Calculated properties

Compound & Space group & Functional & Remark & ΔH$_{mix}$ from the Im$\bar{3}$m end members Mo and Ti [meV/atom] \\
\hline
Mo$_3$Ti & No. 225 & revTPSS & doubtful: it includes the strain energy of another functional's geometry & -143.4 \\